## TiNi4Al5 in P4/mmm, #123
r2SCAN results
nearest neighbours (Ni–Al): 2.47 Å
nearest neighbours (Ti–Al): 2.82 Å

## ordered WTe0.5Se1.5 in Pm, #6
r2SCAN+rVV10 results
nearest neighbours (W–Se): 2.50 Å
nearest neighbours (W–Te): 2.81 Å